crystal & case & theory & remark & change in transition-state energy from the clean surface, with both energies relative to the gas [eV] \\
\hline
the reaction HCHO* → HCO* + H* on Ru(0001) precovered with 2.5 acac per nm² & 1.59 nm² cell, acac: acetylacetonate & optB88-vdW//rev-vdW-DF2 & the same calculation in rev-vdW-DF2 missed its lab check on clean surfaces' barriers; the clean surface's cell may differ in width & 0.36 \\
dissociative step O$_2$* → 2 O* on the Rh(111) slab precovered to 1.9 MeCp nm⁻² & slab cell with a surface area of 1.57 nm² & rev-vdW-DF2 & this method missed its lab check on clean surfaces' barriers; the clean surface's value is doubtful; the clean surface's cell may differ in width & -0.23 \\